Calculated properties

[BEEF-vdW] Li4Ni3Ti2O9 in C2/m, compare: mixture: BEEF-vdW formation energy = -1.979 eV/atom, formation energy uncertainty from the BEEF-vdW ensemble = 0.249 eV/atom, ensemble uncertainty of the reaction energy for formation from the competing phases = 5 meV per atom, fraction of the ensemble in which it is lower in energy than the mixture of competing phases = 0.00 %
[BEEF-vdW] TiBeSi in P63/mmc, compare: structure: BEEF-vdW formation energy = -0.527 eV/atom, formation energy uncertainty from the BEEF-vdW ensemble = 0.108 eV/atom, uncertainty in the energy above the trial's reported lower-energy polymorph = 35 meV per atom, percentage of ensemble members favoring it over the trial's reported lower-energy structure = 16 %
[BEEF-vdW] MgHf3S6 in C2/m, compare: mixture: BEEF-vdW formation energy = -1.520 eV/atom, formation energy uncertainty from the BEEF-vdW ensemble = 0.145 eV/atom, ensemble uncertainty of the reaction energy for formation from the competing phases = 3 meV per atom, fraction of the ensemble in which it is lower in energy than the mixture of competing phases = 0.00 %